{"formula": "MnTaNbO6", "sg": "P21212", "xc": "r²SCAN+U", "bulk modulus [GPa]": 150}
{"formula": "NbPt12Ga3", "sg": "P4/mmm", "xc": "r2SCAN", "bulk modulus [GPa]": 241}
{"formula": "Sn4SbTeSe2", "sg": "P2/m", "xc": "r²SCAN+rVV10", "bulk modulus [GPa]": 54}
{"formula": "Mg6CdZnO8", "sg": "P4/mmm", "xc": "r2SCAN", "bulk modulus [GPa]": 165}
{"formula": "LuBiO3", "sg": "R-3", "xc": "r2SCAN", "bulk modulus [GPa]": 95}
{"formula": "BaYON", "sg": "Pca21", "xc": "r2SCAN", "bulk modulus [GPa]": 72}
{"formula": "MgCdSe2", "sg": "Cm", "xc": "r²SCAN+rVV10", "bulk modulus [GPa]": 52}
{"formula": "CaIr2AlSi", "sg": "P4/nmm", "xc": "r2SCAN", "bulk modulus [GPa]": 155}
{"formula": "Ba3Sr3As4P2", "sg": "P-62m", "xc": "r²SCAN+rVV10", "bulk modulus [GPa]": 42}
{"formula": "CaAuZn2Ga", "sg": "Imm2", "xc": "r2SCAN", "bulk modulus [GPa]": 73}
{"formula": "CaY12Co6", "sg": "Im-3", "xc": "r2SCAN", "bulk modulus [GPa]": 41}
{"formula": "Ti5NbIn6", "sg": "Immm", "xc": "r2SCAN", "bulk modulus [GPa]": 100}